Simulation summary

[r2SCAN+rVV10] amorphous SiO2 with 4.1 OH per nm², RuO4 adsorbed on a full inhibitor layer of acetic acid (bound by AcOH + OH* → C2H3O2* + H2O; 3.4 per nm²), less one molecule per cell,, 1.45 nm² cell (remark: one patch of a glass that a learned potential made; the slab has a lower form): minimum interatomic distance between Ru of the adsorbed molecule and O of the substrate surface = 2.97 Å, vertical distance of the precursor's Ru above the undisturbed layer's highest heavy atom = -1.4 Å, net Bader charge of the adsorbed molecule = -0.03 e